amorphous InGaZnO4 of low density (4.75 g/cm³), In atom (bonded to 6 O at 2.12 to 2.41 Å), defect-free, quenched sample 5 / HSE06 on r2SCAN geometries (remark: such values missed their lab check, which had only other elements; a learned potential made the glass) / ¹¹⁵In NQCC (C_Q): 141 MHz